| Crystal | System | Theory | Cl 3p-derived portion of the orbital hosting the additional electron in the greatly stretched negative ion [%] | O 2p-derived portion of the orbital hosting the additional electron in the greatly stretched negative ion [%] |
|---|---|---|---|---|
| gaseous Cl2O | name: dichlorine monoxide | ωB97M-V//ωB97X-D3(BJ) | 90 | 7 |